DFT results

formula & case & method & remark & result \\
\hline
first transition state in the aqueous cleavage of the Si-Ge bond of SiH-Ge at a corner of a ten-atom cage cut from silicon and capped with H, as on a (111) face, with Si elsewhere (a cluster model of SiGe) by F⁻ & 3 further explicit waters, etchant at 1 mol/L, associative path; at this point: Si-F forms & B3LYP-D4/C-PCM & - & Si-Ge distance (bond to the leaving group) 2.475 Å; magnitude of the imaginary frequency 97 cm-1; Si-F distance (forming bond) 2.221 Å; angle between the forming bond and the bond to the leaving group 175 degrees \\
first transition state for Si-Ge bond cleavage by F⁻ in the SiGe cluster model SiH$_2$(GeH$_3$)-GeH$_3$ in water & 6 further explicit waters, etchant at 1 mol/L, associative path; at this point: Si-F forms & B3LYP-D4/C-PCM & - & Si-Ge distance (bond to the leaving group) 2.387 Å; magnitude of the imaginary frequency 109 cm-1; Si-F distance (forming bond) 2.142 Å; angle between the forming bond and the bond to the leaving group 86 degrees \\
the first transition state in the aqueous cleavage of the Si-Ge bond of Si(GeH3)2(OH)-GeH3 (a cluster model of SiGe) by HF with H3O⁺ & 3 further explicit waters, etchant at 1 mol/L, its parts already together, associative path; at this point: Si-F forms and H transfer & B3LYP-D4/C-PCM & - & Si-Ge distance (bond to the leaving group) 2.389 Å; magnitude of the imaginary frequency 185 cm-1; Si-F distance (forming bond) 2.289 Å; angle between the forming bond and the bond to the leaving group 81 degrees \\
transition state no. 3 for aqueous Si-Ge bond cleavage of the SiGe cluster model Si(GeH$_3$)$_3$-GeH$_3$ by OH⁻ together with a N(CH$_3$)$_4$⁺ ion & 3 further explicit waters, etchant at 1 mol/L, its parts already together, associative path; at this point: H transfer & B3LYP-D4/C-PCM & - & Si-Ge distance (bond to the leaving group) 4.154 Å; magnitude of the imaginary frequency 1375 cm-1 \\
first transition state in the aqueous cleavage of the Si-Ge bond of Si(OH)2-Ge on an edge of a ten-atom cage cut from silicon and capped with H, as on a (100) face, with Si elsewhere (a cluster model of SiGe) by OH⁻ & 3 further explicit waters, etchant at 1 mol/L, associative path; at this point: Si-O forms & B3LYP-D4/C-PCM & - & Si-Ge distance (bond to the leaving group) 2.439 Å; magnitude of the imaginary frequency 187 cm-1; Si-O distance (forming bond) 2.400 Å; angle between the forming bond and the bond to the leaving group 172 degrees \\
the second intermediate in the aqueous cleavage of the Si-Ge bond of SiH2(GeH3)-GeH3 (a cluster model of SiGe) by HF & 4 further explicit waters, etchant at 1 mol/L, associative path; at this point: with the bond broken and a new group on the center & B3LYP-D4/C-PCM & a structure keeps a stray imaginary mode & Si-Ge distance (bond to the leaving group) 3.611 Å; Si-F distance (new bond) 1.671 Å; angle between the new bond and the bond to the leaving group 158 degrees \\
the transition state in the aqueous oxidation of the Si-Ge bond of SiH2(GeH3)-GeH3 (a cluster model of SiGe) by HOCl & 3 further explicit waters, etchant at 1 mol/L, one-step oxidation; at this point: Si-O forms, Ge-O forms, Si-Ge breaks, O-Cl breaks and H transfer & B3LYP-D4/C-PCM & - & Si-Ge distance (bond to the leaving group) 2.484 Å; magnitude of the imaginary frequency 366 cm-1; Si-O distance (forming bond) 1.850 Å; angle between the forming bond and the bond to the leaving group 76 degrees \\
first intermediate in the aqueous cleavage of the Si-Ge bond of SiH2-Ge on an edge of a ten-atom cage cut from silicon and capped with H, as on a (100) face, with Si elsewhere (a cluster model of SiGe) by HF & 3 further explicit waters, etchant at 1 mol/L, associative path; at this point: adduct & B3LYP-D4/C-PCM & - & Si-Ge distance (bond to the leaving group) 2.573 Å; Si-F distance (new bond) 1.830 Å; angle between the new bond and the bond to the leaving group 173 degrees \\
intermediate in the aqueous oxidation of the Si-Ge bond of SiH2(OH)-GeH3 (a cluster model of SiGe) by H2O2 with NH3 & 3 further explicit waters, etchant at 1 mol/L, its parts already together, multistep oxidation; at this point: adduct & B3LYP-D4/C-PCM & - & Si-Ge distance (bond to the leaving group) 2.423 Å \\
the second transition state in the aqueous cleavage of the Si-Ge bond of SiF3-Ge(GeH3)3 (a cluster model of SiGe) by HF2⁻ & 3 further explicit waters, etchant at 1 mol/L, associative path; at this point: Si-F forms and H transfer & B3LYP-D4/C-PCM & - & Si-Ge distance (bond to the leaving group) 2.422 Å; magnitude of the imaginary frequency 103 cm-1; Si-F distance (forming bond) 2.423 Å; angle between the forming bond and the bond to the leaving group 82 degrees \\